single N-for-O substitution in an amorphous oxide with cation composition In:Ga:Zn = 1:2:1 by DFT-r2SCAN (remark: a learned potential made the glass; not checked against measurements, and a related check on crystals missed; the sites that gave a value needn't be typical) => SD over sites of the energy of incorporation from ½N$_2$ into an existing oxygen vacancy (charge 0 before, -1 after, Fermi level at the conduction band edge) 0.34 eV, SD over sites of the energy of incorporation from ½N$_2$ into an existing oxygen vacancy (charge +2 before, -1 after, Fermi level at the conduction band edge) 0.59 eV
substitutional chlorine impurity (Cl_O) in low-density (5.53 g cm⁻³) amorphous InGaZnO$_4$ by DD-PBE0 (remark: a learned potential made the glass; not checked against measurements; the sites that gave a value needn't be typical) => SD over sites of the energy of incorporation from ½Cl$_2$ into an existing oxygen vacancy (charge 0 before, +1 after, Fermi level at the conduction band edge) 0.49 eV, SD over sites of the energy of incorporation from ½Cl$_2$ into an existing oxygen vacancy (charge +2 before, +1 after, Fermi level at the conduction band edge) 0.66 eV
F on O's site in amorphous In-Zn oxide (In:Zn = 1:2) by HSE06 (relaxed in HSE06) (remark: a learned potential made the glass; not checked against measurements; the sites that gave a value needn't be typical) => SD over sites of the energy of incorporation from ½F$_2$ into an existing oxygen vacancy (charge 0 before, +1 after, Fermi level at the conduction band edge) 0.42 eV
one Cl atom replacing one O atom in amorphous In-Ga oxide (In:Ga atomic ratio 1:2) by DFT-r2SCAN (remark: a learned potential made the glass; not checked against measurements) => SD over sites of the energy of incorporation from ½Cl$_2$ into an existing oxygen vacancy (charge 0 before, +1 after, Fermi level at the conduction band edge) 0.93 eV, SD over sites of the energy of incorporation from ½Cl$_2$ into an existing oxygen vacancy (charge +2 before, +1 after, Fermi level at the conduction band edge) 0.75 eV
N on O's site in amorphous In-Ga-Zn oxide (In:Ga:Zn = 3:1:1) by HSE06 (relaxed in HSE06) (remark: a learned potential made the glass; not checked against measurements, and a related check on crystals missed; the sites that gave a value needn't be typical) => SD over sites of the energy of incorporation from ½N$_2$ into an existing oxygen vacancy (charge +2 before, -1 after, Fermi level at the conduction band edge) 1.00 eV
F on O's site in amorphous In-Ga oxide (In:Ga = 1:5) by DFT-r2SCAN (remark: a learned potential made the glass; not checked against measurements) => SD over sites of the energy of incorporation from ½F$_2$ into an existing oxygen vacancy (charge 0 before, +1 after, Fermi level at the conduction band edge) 0.39 eV, SD over sites of the energy of incorporation from ½F$_2$ into an existing oxygen vacancy (charge +2 before, +1 after, Fermi level at the conduction band edge) 0.60 eV
one F atom replacing one O atom in amorphous In-Zn oxide (In:Zn atomic ratio 2:1) by DFT-r2SCAN (remark: a learned potential made the glass; not checked against measurements) => SD over sites of the energy of incorporation from ½F$_2$ into an existing oxygen vacancy (charge +2 before, +1 after, Fermi level at the conduction band edge) 0.57 eV
Cl on O's site in amorphous In-Ga oxide (In:Ga = 1:1) by DD-PBE0 (remark: a learned potential made the glass; not checked against measurements) => SD over sites of the energy of incorporation from ½Cl$_2$ into an existing oxygen vacancy (charge +2 before, +1 after, Fermi level at the conduction band edge) 0.71 eV
single N-for-O substitution in an amorphous oxide with cation composition In:Ga:Zn = 1:1:2 by DFT-r2SCAN (remark: a learned potential made the glass; not checked against measurements, and a related check on crystals missed) => SD over sites of the energy of incorporation from ½N$_2$ into an existing oxygen vacancy (charge 0 before, -1 after, Fermi level at the conduction band edge) 0.47 eV, SD over sites of the energy of incorporation from ½N$_2$ into an existing oxygen vacancy (charge +2 before, -1 after, Fermi level at the conduction band edge) 0.56 eV
one N atom replacing one O atom in amorphous In-Zn oxide (In:Zn atomic ratio 1:5) by DFT-r2SCAN (remark: a learned potential made the glass; not checked against measurements, and a related check on crystals missed; the sites that gave a value needn't be typical) => SD over sites of the energy of incorporation from ½N$_2$ into an existing oxygen vacancy (charge 0 before, -1 after, Fermi level at the conduction band edge) 0.36 eV, SD over sites of the energy of incorporation from ½N$_2$ into an existing oxygen vacancy (charge +2 before, -1 after, Fermi level at the conduction band edge) 0.66 eV
single F-for-O substitution in an amorphous oxide with cation composition In:Ga:Zn = 1:3:2 by HISS (remark: a learned potential made the glass; not checked against measurements) => SD over sites of the energy of incorporation from ½F$_2$ into an existing oxygen vacancy (charge 0 before, +1 after, Fermi level at the conduction band edge) 0.32 eV, SD over sites of the energy of incorporation from ½F$_2$ into an existing oxygen vacancy (charge +2 before, +1 after, Fermi level at the conduction band edge) 0.75 eV